Simulation summary

[vdW-DF3-opt2] SnV₃N (space group Pm3̄m) (remark: without LO-TO splitting): highest optical phonon frequency at Γ = 626 cm⁻¹